First-principles data

According to r2SCAN, Al2IrSr (space group Cmcm, no. 63) has an ε2 at 0.5 eV excluding the intraband (Drude) term of 48, an ε2 at 0.75 eV excluding the intraband (Drude) term of 38, an ε2 at 1 eV excluding the intraband (Drude) term of 26, an ε2 at 1.25 eV excluding the intraband (Drude) term of 22, an ε2 at 1.5 eV excluding the intraband (Drude) term of 19 and an ε2 at 2 eV excluding the intraband (Drude) term of 6.6.
At the r2SCAN level, Ba2GePt6Sn (space group C2/m, no. 12) shows an ε2 at 3 eV excluding the intraband (Drude) term of 11 and an ε2 at 5 eV excluding the intraband (Drude) term of 5.4.